crystal  space group  functional  result
1T-SnSSe  -  r²SCAN  calculated lowest direct bandgap 1.631 eV
CdZn4O5  Cm  PBEsol  calculated band gap 0.3 eV